DFT results

Q: What does r2SCAN, of the electrons alone, at long wavelengths give for cubic BaSbO₃ in Fm-3m?
A: The n is 2.455 and the linear birefringence is 0.000.

Task: estimate the DFT-r2SCAN result for trigonal Pd₃P₂S₈ in P-3m1.
Answer: formation enthalpy -0.4 eV/atom

Q: What does DFT-r2SCAN give for Ba2TiNbO6 in Fm-3m?
A: The computed Eg is 0.0 eV.

Q: What does DFT-r2SCAN give for tetragonal Mg₂Pd in I4/mmm?
A: The total magnetic moment per atom is 0.0 μB per atom.

Task: estimate the DFT-HSE06 result for orthorhombic KCuO₂ in Cmcm.
Answer: computed Eg 3.0 eV

Q: What does DFT-r2SCAN give for orthorhombic AlSnO(BO₃) in Pnma?
A: The mass density is 4.60 g/cc, the energy relative to competing phases is -26 meV/atom and the cohesion energy is 6.03 eV/atom.

Q: What does r2SCAN+rVV10 give for hexagonal LiLuI₃ in P6₃22?
A: The V/N is 32 Å³ per atom.

Task: estimate the r2SCAN+rVV10 result for hexagonal Pa₅AlSb₃ in P6₃/mcm.
Answer: shear modulus 66 GPa and Young modulus 165 GPa

Task: estimate the DFT-r2SCAN result for tetragonal TlBC₄N₄ in I-4m2.
Answer: V/N 19 Å³ per atom

Task: estimate the DFT-r2SCAN result for hexagonal KCuSe in P6₃/mmc.
Answer: ion-clamped dielectric constant 6.45

Q: What does DFT-r2SCAN give for RbCuTeS3 in P21/m?
A: The mass density is 3.47 g/cc, the energy relative to competing phases is 75 meV/atom and the cohesion energy is 3.09 eV/atom.

Task: estimate the HSE06+D3 result for Li2ZrP2 in P-3m1.
Answer: V/N 16 Å³ per atom

Task: estimate the the Bethe-Salpeter equation (on r2SCAN's bands) result for rhombohedral PbUO₄ in R-3m.
Answer: BSE-calculated electron–hole binding energy of the lowest-lying spin-singlet exciton 0.350 eV and exciton singlet–triplet splitting 21.5 meV

Task: estimate the DFT-r2SCAN result for rhombohedral Ag₃BO₃ in R32.
Answer: total magnetic moment per atom 0.0 μB per atom

Q: What does DFT-r2SCAN give for cubic ordered Mg₀.₅Cd₀.₅In₂Se₄ in F-43m?
A: The mass density is 5.52 g/cc, the energy relative to competing phases is 21 meV/atom and the cohesion energy is 3.14 eV/atom.

Q: What does r2SCAN+rVV10 give for orthorhombic HCN in Imm2?
A: The mass density is 1.20 g/cc, the energy relative to competing phases is 508 meV/atom and the cohesion energy is 4.63 eV/atom.